Computed values

Calculations on a (01-12)-oriented surface of OTa<sub>3</sub> (#167) with r2SCAN yield a surface energy per unit area of 1.89 J m⁻².
Calculations on a (101)-oriented surface of AsCoGaNi (#31) with r2SCAN yield a surface energy per unit area of 1.37 J m⁻².
Calculations on a (101)-oriented surface of AlNaPo<sub>2</sub> (#122) with r2SCAN yield a surface energy per unit area of 0.25 J m⁻².
With r2SCAN+rVV10, we obtain for a (0001)-oriented surface of LiTe<sub>4</sub>Ti<sub>2</sub> (#166) a surface energy per unit area of 0.43 J m⁻².